Formula; Space group; System; Functional; Uppermost filled 4f level position calculated with r2SCAN + Hubbard U [eV]; r2SCAN+U energy of the lowest unoccupied 4f state [eV]
GdAlO3 perovskite; Pnma, #62; U: 5, valence: 3; r2SCAN+U, with Gd³⁺ and U = 5 eV; -4.8; 7.0
rhombohedral Pr4Zn2P2O5; R-3m, #166; U: 5, valence: 3; r2SCAN+U, with Pr³⁺ and U = 5 eV; -3.8; 1.9
hexagonal GdHTe; P-6m2, #187; U: 5, valence: 3; r2SCAN+U, with Gd³⁺ and U = 5 eV; -7.8; 3.9